Simulation summary

formula; symmetry; case; theory; remark; result
Ag5Al3; R3m; Cd substituting for Ag (site 4 of 5), 1 in 20; GGA-PBEsol; doubtful; density of states within about 0.4 eV of the Fermi level 0.275 states/eV per atom
NbMo5Ir2; P-4m2; Ti dopant on a Mo site (Ti_Mo) (site 1 of 2), 1 in every 20 substituted; GGA-PBEsol; -; density of states within about 0.4 eV of the Fermi level 1.013 states/eV per atom
Zr2Rh2Au; P4/mbm; (100) facet, slab thickness = 3.7 Å; PET-OMAD-S (machine-learned potential); -; surface energy 1.81 J/m2
ZrNbTa2Si2; P4mm; -; GGA-PBEsol; -; volume 17.1 Å³/atom
LaRhSi2; P2_1/m; (100) facet, slab thickness = 8.8 Å; r²SCAN; -; "mean distance to the nearest neighbour 2.559 Å; distance between the film's outermost nuclei 7.707 Å; shortest distance between two atoms 2.287 Å"
MgGaAlO4; C2/m; neutral Ga vacancy (V_Ga), 42-atom supercell, referenced to the pure elements; PBEsol+D3(BJ); doubtful: it includes the strain energy of another functional's geometry; formation energy 8.88 eV
MoPt2; C2/m; -; TPSS; -; theoretical band gap 0.00 eV
Hf2Ta3Ge4; P2_1/c; Zn dopant on a Ge site (Zn_Ge) (next to 1 Ge, 4 Hf and 4 Ta), 1 in every 16 substituted; r2SCAN-L; -; density of states within about 0.4 eV of the Fermi level 0.306 states/eV per atom
NaAg2Bi3ZrS8; C2/m; -; r2SCAN+rVV10; -; theoretical band gap 1.15 eV
FeAl2; Fd-3m; neutral Fe vacancy, 24-atom cell; r²SCAN; -; "mean outward shift of the defect site's first shell of neighbours -0.010 Å; largest shift of a host atom 0.165 Å"
SrMnF6; R-3m; (11-20) surface, 10.7 Å film; PBEsol+U; -; surface energy 0.30 J/m2
Ca2PtGe2; C2/m; Sb dopant on a Ge site (Sb_Ge) (4-fold site), 1 in every 12 substituted; r²SCAN; -; "lattice constant a 10.71 Å; lattice constant b 4.411 Å; lattice constant c 10.55 Å; mean distance from the doped site to its 4 nearest neighbours 2.767 Å; change in volume per atom 1.474 %"
MnNi6In; P4/mmm; -; r²SCAN; -; "lattice constant a 3.642 Å; lattice constant c 7.207 Å; density 9.066 g/cm³; mean distance to the nearest neighbour 2.516 Å; mean distance from In to its 12 nearest neighbours 2.611 Å"
LaYRhCu; -; slab cut parallel to the (110) plane, thickness ≈ 10 Å, Sc substituted for the outermost La; PBEsol+U; -; work function 3.21 eV
Al3Sb2As; Cmcm; -; OFR2; -; "density of states within about 0.4 eV of the Fermi level 0.315 states/eV per atom; energy of mixing from AlAs and AlSb in the P63/mmc structure 13.06 meV/atom"
Sc6N5; C2/m; neutral N vacancy (V_N) (site 1 of 3), calculated in a cell of 33 atoms; r²SCAN; -; "mean outward shift of the defect site's first shell of neighbours 0.072 Å; largest shift of a host atom 0.077 Å"